First-principles data

RuO4 adsorbed on hydroxylated α-quartz SiO2(0001) with 9.7 geminal OH groups per nm², coverage 0.70 per nm², intact by HSE06-D3//r2SCAN+rVV10 (remark: the same calculation in r2SCAN+rVV10 missed its lab check) -> adsorbate binding energy Eb (more negative = stronger binding) -0.38 eV
CO adsorbed on amorphous HfO2 with 6.7 F per nm², coverage 0.84 per nm², intact by RPBE-D3//r2SCAN+rVV10 (remark: not checked against measurements; one small patch, and a learned potential made the glass; the surface is metastable, as it has a lower form) -> adsorbate binding energy Eb (more negative = stronger binding) -0.47 eV
AlCl3 adsorbed on Si(110), with one H on each top Si atom, coverage 0.80 per nm², intact by ωB97M-V//r2SCAN+rVV10 (remark: not checked against measurements; counts from the monomer, though the vapour can be largely dimers) -> adsorbate binding energy Eb (more negative = stronger binding) -0.68 eV
Si(OEt)4 adsorbed on hydroxylated α-Al2O3(0001), with 15.3 bridging OH per nm², coverage 0.73 per nm², intact by RPBE-D3//r2SCAN+rVV10 (remark: not checked against measurements) -> adsorbate binding energy Eb (more negative = stronger binding) -1.15 eV
CF3 on the Ru(0001) surface covered by one monolayer of H occupying fcc threefold hollows, coverage 0.99 per nm², intact by rev-vdW-DF2 (remark: not checked against measurements; at best metastable, as a reacted form is lower in r2SCAN+rVV10) -> adsorbate binding energy Eb (more negative = stronger binding) -1.43 eV
acetic acid adsorbed on a free monolayer of WSe2, coverage 0.66 per nm², intact by HSE06-D3//r2SCAN+rVV10 (remark: not checked against measurements) -> adsorbate binding energy Eb (more negative = stronger binding) -0.40 eV
BuSH adsorbed on β-Si3N4(0001) with 6.0 F and 6.0 NH per nm², coverage 0.67 per nm², intact by RPBE-D3//r2SCAN+rVV10 (remark: not checked against measurements) -> adsorbate binding energy Eb (more negative = stronger binding) -0.50 eV
MoO2Cl adsorbed on the Mo (321) facet by optB88-vdW//rev-vdW-DF2 (remark: the same calculation in rev-vdW-DF2 missed its lab check) -> adsorption energy ΔE_ads (exothermic negative) -6.60 eV, formation energy relative to Mo(s), HCl(g), H2O(g) and H2(g) -5.14 eV